Computed values

Crystal, System, Method, Remark, Result
methyl-functionalized amorphous SiO2 (model of SiOCH) with 2.8 Si-CH3/nm² and 1.4 OH/nm², "reaction O-H* + Si(NCO)4 → O-Si(NCO)3* + HNCO at a full inhibitor layer of (dimethylamino)trimethylsilane (bound by SiMe3(NMe2) + H* → SiC3H9* + C2H7N; 0.7 per nm²), 1.45 nm² cell", HSE06-D3(BJ)//r²SCAN+rVV10, not checked against measurements; one patch of a glass that a learned potential made; the slab may have a lower form, "ΔETS (vs. separated reactants) 1.06 eV; activation barrier relative to the adsorbed state 1.91 eV; ΔETS = ETS(with inhibitor) − ETS(without inhibitor), best site on each surface 0.59 eV; reaction energy from the separated reactants to the adsorbed products -0.64 eV; reaction energy from the separated reactants to the separated products -0.26 eV"
amorphous HfO2 surface bearing 6.7 OH groups per nm², "reaction [C6H5N]H* + ZnEt2 → [C6H5N]ZnEt* + C2H6 (ZnEt2 = diethylzinc) at a full inhibitor layer of aniline (bound by aniline + OH* → C6H6N* + H2O; 4.2 per nm²), 1.19 nm² cell", rev-vdW-DF2//r²SCAN+rVV10, not checked against measurements; one patch of a glass that a learned potential made, ΔETS (vs. separated reactants) 1.25 eV; activation barrier relative to the adsorbed state 1.71 eV; reaction energy from the separated reactants to the adsorbed products -0.23 eV; reaction energy from the separated reactants to the separated products -0.22 eV
bare W(110), "reaction Al(iBu)3 → Al(iBu)2* + iBu* (Al(iBu)3 = triisobutylaluminium) at a full inhibitor layer of (dimethylamino)trimethylsilane (bound by SiMe3(NMe2) → SiC5H14N* + ½ H2; 2.0 per nm²), less one molecule per cell,, 1.48 nm² cell", rev-vdW-DF2//r²SCAN+rVV10, "not checked against measurements; from a constrained structure, not a true saddle", "ΔETS (vs. separated reactants) -1.65 eV; ΔETS = ETS(with inhibitor) − ETS(without inhibitor), best site on each surface 0.94 eV"
bare Cu(111), "reaction [C6H5N]H* + AlH3(NMe3) → [C6H5N]AlH2(NMe3)* + H2 (AlH3(NMe3) = trihydrido(trimethylamine)aluminium) at a full inhibitor layer of aniline (bound by aniline → C6H6N* + ½ H2; 5.4 per nm²), 1.48 nm² cell", rev-vdW-DF2//r²SCAN+rVV10, "not checked against measurements; from a constrained structure, not a true saddle", ΔETS (vs. separated reactants) 4.07 eV; activation barrier relative to the adsorbed state 4.38 eV
pristine TiN(100), "reaction [C6H6N]* + Ru(chd)(CO)3 → [C6H6N]Ru(chd)(CO)2* + CO (Ru(chd)(CO)3 = tricarbonyl(1,3-cyclohexadiene)ruthenium) at a full inhibitor layer of aniline (bound by aniline → C6H6N* + ½ H2; 4.5 per nm²), less one molecule per cell,, 1.78 nm² cell", r²SCAN+rVV10, not checked against measurements; a spectator ligand has slipped on or left its metal; an unconfirmed saddle, ΔETS (vs. separated reactants) 1.78 eV; activation barrier relative to the adsorbed state 2.37 eV
bare Ru(0001), "reaction [C4H10O3Si]H* + Hf(NMe2)4 → [C4H10O3Si]Hf(NMe2)3* + HNMe2 (Hf(NMe2)4 = tetrakis(dimethylamido)hafnium) at a full inhibitor layer of butyltrihydroxysilane (bound by Si(nBu)(OH)3 → SiC4H11O3* + ½ H2; 5.1 per nm²), less one molecule per cell,, 1.57 nm² cell", rev-vdW-DF2//r²SCAN+rVV10, not checked against measurements; the reference layer relaxed to a lower form, ΔETS (vs. separated reactants) 0.49 eV; activation barrier relative to the adsorbed state 1.02 eV